{"compound": "SnGeSi", "space_group": "P3m1", "method": "r2SCAN+SOC", "electronic DOS in a window of about ±0.4 eV centered on the Fermi energy [states/eV per atom]": 0.045}
{"compound": "ordered HfTe0.5Se1.5", "space_group": "P-3m1", "system": "atomically thin sheet, thickness of 2 layers", "method": "PBE+D3(BJ)", "avg. NN distance rNN [Å]": 2.706, "thickness t measured between outermost atomic centres [Å]": 10.07, "average layer spacing d_avg [Å]": 6.303}